formula  space group  system  method  nearest-neighbour Ta–Se distance, charge state +3 [Å]  Ta displacement from the ideal lattice site, charge state +3 [Å]  nearest-neighbour Ta–Se distance, charge state +2 [Å]  Ta displacement from the ideal lattice site, charge state +2 [Å]  nearest-neighbour Ta–Se distance, charge state +1 [Å]  Ta displacement from the ideal lattice site, charge state +1 [Å]
ordered Mg0.125Zn0.875Se  F-43m  tantalum substituting for magnesium, an ordered alloy  HSE06  2.41  0.02  2.46  0.02  2.51  0.01